Calculations on a sheet of 4Hb-TaSe2 (P63/mmc) (1 layer) with DFT (LDA) (remark: doubtful: it includes the strain energy of another functional's geometry) yield an E_f of -0.69 eV/atom.